First-principles data

With GFN1-xTB (tight binding), we obtain for InAlP₂ (P-4m2) a bulk modulus K of 70 GPa.
Calculations on SnGe₆C (P3m1) (uniaxially strained by +2% along [0001]) with r²SCAN yield a ⟨ε_⊥⟩ of -0.256 %.
Calculations on ZrPbSi₂O₈ (Pmmm) with PBE (remark: doubtful: the gap is so narrow that the bands may be inverted) yield a conduction-band effective mass of 0.24 m_e.
Calculations on As₂TaNb₃Ge₄Sb₂ (I4mm) with PBEsol yield an electronic density of states near the Fermi level (within about 0.4 eV) of 0.275 states/eV per atom.
With HSEsol, we obtain for ZrVO4 (Pmc21) a maximum spin magnetic moment on a single atom of 0.767 μ_B.
Calculations on α-MnS (Fm-3m) with PET-OMat-S (machine-learned potential) (remark: not the ground state) yield an arithmetic mean of the Voigt and Reuss shear moduli of 51.69 GPa, an E_VRH of 121.5 GPa, a C11 of 149.4 GPa, a C12 of 18.93 GPa, a C44 of 44.21 GPa and a Poisson's ratio (Voigt–Reuss–Hill average) of 0.175. Experiment gives MnS (Fm-3m) a C11 of 143 GPa (NaCl structure), a C12 of 74 GPa (NaCl structure) and a C44 of 52 GPa (NaCl structure).
With PBE, we obtain for rock-salt LaAs (-2.4% isotropic strain within the (001) plane) (remark: without LO-TO splitting) a maximum zone-center phonon frequency (no LO-TO splitting) of 147 cm-1.
Calculations on MgZn₃S₄ (Cm) with PBE+D3 yield a conduction-band effective mass of 0.19 m_e.
Calculations on Hf4Zr3N7 (R-3m) (-0.5% uniaxial strain along [0001]) with PBEsol yield a length of lattice vector a of 3.199 angstrom, a lattice parameter c of 54.55 angstrom, a ρ of 11.19 g/cc, an avg. NN distance r_NN of 2.241 angstrom, a shortest center-to-vertex distance in the Hf coordination polyhedron of 2.221 angstrom and a longest Hf bond length in the first coordination shell of 2.258 angstrom.
Calculations on SnCSi2O8 (P3m1) with PBEsol yield a V/N of 17.5 Å³ per atom.
With r²SCAN, we obtain for cubic SrHfO3 (Pm-3m) (at 4.5 GPa) a V/N of 13.6 Å³ per atom.
Calculations on KCsClI (P4/mmm) with PBEsol yield a calculated direct band gap of 3.930 eV.
With HSE06, we obtain for HfTi₂S₅Se (P3m1) (lattice parameters set to HfZr₂S₅Se values) a calculated direct band gap of 0.735 eV.
With PBE, we obtain for V₂Te₃ (R-3) (-2% isotropic strain within the (0001) plane) a length of lattice vector a of 6.718 angstrom, a lattice parameter c of 18.85 angstrom, a ρ of 6.555 g/cc, an avg. NN distance r_NN of 2.744 angstrom, a shortest center-to-vertex distance in the V coordination polyhedron of 2.741 angstrom and a longest V bond length in the first coordination shell of 3.111 angstrom.
With r²SCAN, we obtain for DyRuSi (Pnma) (lattice parameters set to DyCoSi values) a net magnetization of 1.73 Bohr magnetons per atom.
Calculations on KNa₂SbCl₆ (P4/m) with PBEsol (remark: doubtful: it includes the strain energy of another functional's geometry) yield an enthalpy of formation of -1.36 eV atom⁻¹.